{"compound": "Ag2HfO5Rh", "space_group": "C2/m", "method": "DFT-r2SCAN", "ρ_calc [g cm⁻³]": 6.99, "energy above the convex hull of competing phases [meV/atom]": 164, "cohesion energy [eV per atom]": 5.00}
{"compound": "GeLiS4Sc", "space_group": "P4122", "method": "DFT-HSE06", "calculated band gap [eV]": 2.0}